Simulation summary

vdW-DF2 run on YPdGa₂(0 1 0) surface (Cmcm), 10.0 Å thick film (remark: doubtful: it includes the strain energy of another functional's geometry) finished: surface energy = 0.92 J/m²
r2SCAN meta-GGA run on CaPbHf₂O₆ (Imm2), Ag_{Ca}, 1 out of 4 (remark: doubtful: the run may have ended in a false, metastable or unconverged electronic or spin state) finished: theoretical widest gap near the Fermi level = 3.667 eV
r2SCAN meta-GGA run on TiNbMo₂ (Fm3̄m) finished: lattice constant a = 6.378 Å
r2SCAN meta-GGA run on Ca₄Ta₄SO₁₃ (Pmm2), middle one of the dopant pairs finished: interaction energy of the pair (negative for attraction) = -2.236 eV